Computed values

Crystal & Space group & Case & Functional & Remark & E_form [eV/atom] \\
\hline
CoPdNi & I4mm & - & MACE-MPA-0 (machine-learned potential) & - & 0.03 \\
Sb₂Se₃ & Pnma, orthorhombic & freestanding sheet, 1 layer & PET-MAD-S 1.6 (machine-learned potential) & doubtful: it includes the strain energy of another functional's geometry & -0.23 \\